When PdAu4Al (Amm2) is calculated with EAM (force field), the volume per atom is 16.6 A^3/atom.
When a (10-10)-oriented surface of LuRhSn (P-62m) (thickness t = 13.0 Å) is calculated with PBEsol, the E_surf is 1.56 J m⁻².
We ran SCAN on a neutral Si-on-Ni antisite in Sr2NiSi3 (Pmm2) (24-atom cell, from the pure elements) (remark: doubtful: it includes the strain energy of another functional's geometry) and found that its energy of formation is 0.56 eV.
We ran PBEsol on the (100) surface of Sr2CuO2ClBr (I4mm) (7.9 Å film) and found that its electron work function is 5.24 eV.
When a (110)-oriented surface of SrAuAg (Pnma) (thickness t = 6.0 Å) is calculated with HISS, the electron work function is 3.40 eV.
When a (001)-oriented surface of Mg8AuAl2 (Immm) (thickness t = 14.3 Å) is calculated with r2SCAN, the mean NN distance is 2.839 angstrom, the separation of the film's two opposite outermost atomic planes is 12.35 angstrom and the shortest nearest-neighbor distance is 2.694 angstrom.
When the (10-10) surface of ScAgTe2 (P-3m1) (10.8 Å film) is calculated with HISS+SOC, the theoretical minimum direct band gap is 1.420 eV.
We ran r2SCAN+SOC on Na substituting for Sr in SrCa2Zn2 (C2/m) (1 in 5) and found that its density of states within about 0.4 eV of the Fermi energy is 0.791 states/eV per atom.